Calculated properties

At the r2SCAN level, YMn₄Al₈ (space group #139) shows a mass per unit volume of 4.33 g/cm3, a formation energy with respect to competing phases of -9 meV/atom, a cohesive energy per atom of 3.89 eV atom⁻¹ and a DOS at E_F of 0.30 per eV per atom.